Calculations on BrClH$_{2}$K$_{4}$ (P2/m, #10) (biaxial ε$_{∥}$ = -1.5%, (001) plane) with hybrid DFT (HSE06) (remark: without LO-TO splitting) yield a highest zone-center phonon frequency of 624 cm-1.
With DFT (r2SCAN), we obtain for AlF$_{9}$Sc$_{2}$ (P$\bar{3}$m1, #164) (biaxial ε$_{∥}$ = -1.6%, (0001) plane) (remark: without LO-TO splitting) a highest zone-center phonon frequency of 716 cm-1.
With DFT (PBEsol), we obtain for Al$_{2}$AsInP$_{2}$ (P3m1, #156) (biaxial ε$_{∥}$ = +3%, (10$\bar{1}$0) plane) (remark: without LO-TO splitting) a highest zone-center phonon frequency of 396 cm-1.
With rVV10, we obtain for AgF$_{6}$O$_{2}$ (P$\bar{1}$, #2) (under 1 GPa) (remark: doubtful: the cell may not be fully relaxed; without LO-TO splitting) a highest zone-center phonon frequency of 1663 cm-1.
With PET-OMat-S (machine-learned potential), we obtain for L12 AgPt$_{3}$ (Pm$\bar{3}$m, #221) (remark: without LO-TO splitting) a highest zone-center phonon frequency of 186 cm-1.
Calculations on O$_{2}$SSeSnSr$_{2}$ (Cm, #8) ((100) biaxial strain, ε$_{∥}$ = +1%, ε$_{⊥}$ = 0) with DFT (PBEsol) (remark: without LO-TO splitting) yield a highest zone-center phonon frequency of 567 cm-1.
Calculations on MgIr2Ga (P4/mmm) (-1.5% biaxial strain in the (100) plane) with PET-OMAD-S (machine-learned potential) (remark: without LO-TO splitting) yield a highest zone-center phonon frequency of 381 cm-1.
Calculations on β-tin (I4$_{1}$/amd, #141) (biaxial ε$_{∥}$ = +1.6%, (100) plane) with MACE-MPA-0 (machine-learned potential) (remark: without LO-TO splitting) yield a highest zone-center phonon frequency of 110 cm-1. When unstrained Sn (β-Sn, I41/amd) is measured, the highest zone-centre phonon is 132.5 cm⁻¹ (Γ5 mode, neutron scattering).